Calculated properties

We ran r²SCAN on TiVGeC (P63mc) and found that its width of the photon-energy range with indefinite permittivity is 0.00 eV, its chroma C* is 3, its lightness index L* is 75, its CIELAB a* is -1, its CIELAB b* is 2 and its lowest of the three principal plasma energies is 3.74 eV.
We ran r²SCAN on Sr4Ta25O40 (P2/m) and found that its width of the photon-energy range with indefinite permittivity is 0.00 eV, its chroma C* is 3, its lightness index L* is 64, its CIELAB a* is -3, its CIELAB b* is -2 and its lowest of the three principal plasma energies is 1.52 eV.
We ran r2SCAN+rVV10 on ZrCu3Si2 (C2/m) and found that its width of the photon-energy range with indefinite permittivity is 0.00 eV, its chroma C* is 2, its lightness index L* is 76, its CIELAB a* is -1, its CIELAB b* is 1 and its lowest of the three principal plasma energies is 3.76 eV.
We ran r²SCAN on Mn2Ni5Ge (Pbam) and found that its width of the photon-energy range with indefinite permittivity is 0.00 eV, its chroma C* is 2, its lightness index L* is 81, its CIELAB a* is 2, its CIELAB b* is 1 and its lowest of the three principal plasma energies is 3.68 eV.
We ran r²SCAN on Hg7In (Fm-3m) and found that its width of the photon-energy range with indefinite permittivity is 0.00 eV, its chroma C* is 7, its lightness index L* is 83, its CIELAB a* is -3, its CIELAB b* is -7 and its lowest of the three principal plasma energies is 5.07 eV.
When V5Te8 (C2/m) is calculated with r2SCAN+rVV10, the width of the photon-energy range with indefinite permittivity is 0.00 eV, the chroma C* is 2, the lightness index L* is 71, the CIELAB a* is -2, the CIELAB b* is -2 and the lowest of the three principal plasma energies is 1.09 eV.
We ran r²SCAN on Ho6Cu16Al7 (Fm-3m) and found that its width of the photon-energy range with indefinite permittivity is 0.00 eV, its chroma C* is 7, its lightness index L* is 80, its CIELAB a* is 3, its CIELAB b* is 6 and its lowest of the three principal plasma energies is 2.33 eV.
When MnP-type PdGe (Pnma) is calculated with r2SCAN+rVV10, the width of the photon-energy range with indefinite permittivity is 0.00 eV, the chroma C* is 1, the lightness index L* is 79, the CIELAB a* is -1, the CIELAB b* is 0.0 and the lowest of the three principal plasma energies is 4.62 eV.
We ran r²SCAN on Pd5SnAs (P4/mmm) and found that its width of the photon-energy range with indefinite permittivity is 0.00 eV, its chroma C* is 8, its lightness index L* is 83, its CIELAB a* is -1, its CIELAB b* is 8 and its lowest of the three principal plasma energies is 4.41 eV.
We ran r²SCAN on CoGeSi (F-43m) and found that its width of the photon-energy range with indefinite permittivity is 0.00 eV, its chroma C* is 13, its lightness index L* is 65.3, its CIELAB a* is 2, its CIELAB b* is -13 and its lowest of the three principal plasma energies is 6.29 eV.
When Sc2AlSi2 (P4/mbm) is calculated with r2SCAN+rVV10, the width of the photon-energy range with indefinite permittivity is 0.00 eV, the chroma C* is 3, the lightness index L* is 78, the CIELAB a* is -1, the CIELAB b* is -3 and the lowest of the three principal plasma energies is 3.34 eV.
When Sr5Si2Bi (I4/mcm) is calculated with r2SCAN+rVV10, the width of the photon-energy range with indefinite permittivity is 0.00 eV, the chroma C* is 4, the lightness index L* is 71.4, the CIELAB a* is -3, the CIELAB b* is 1 and the fraction of incident solar radiation absorbed by a flat surface is 61 %.
When Zr5C4 (P-1) is calculated with r²SCAN, the width of the photon-energy range with indefinite permittivity is 0.00 eV, the chroma C* is 2, the lightness index L* is 72, the CIELAB a* is -1, the CIELAB b* is 1.8 and the lowest of the three principal plasma energies is 2.63 eV.
When Rh6Sn4B (P63/mmc) is calculated with r²SCAN, the width of the photon-energy range with indefinite permittivity is 0.00 eV, the chroma C* is 9, the lightness index L* is 82, the CIELAB a* is -3, the CIELAB b* is 8 and the lowest of the three principal plasma energies is 2.00 eV.
When ZrTa5C6 (C2/m) is calculated with r²SCAN, the width of the photon-energy range with indefinite permittivity is 0.00 eV, the chroma C* is 28, the lightness index L* is 75, the CIELAB a* is 9, the CIELAB b* is 26 and the lowest of the three principal plasma energies is 6.56 eV.
When NbW5 (Cmmm) is calculated with r²SCAN, the width of the photon-energy range with indefinite permittivity is 0.00 eV, the chroma C* is 3, the lightness index L* is 79, the CIELAB a* is 2, the CIELAB b* is 3 and the lowest of the three principal plasma energies is 6.77 eV.